Calculated properties

B2 CoAl in Pm-3m
functional: LDA
V/N: 11.0 Å^3/atom

Al₃P₂As in P3m1, -0.5% [0001] uniaxial strain
functional: PET-OMAD-S+D3(BJ) (machine-learned potential)
V/N: 20.6 Å^3/atom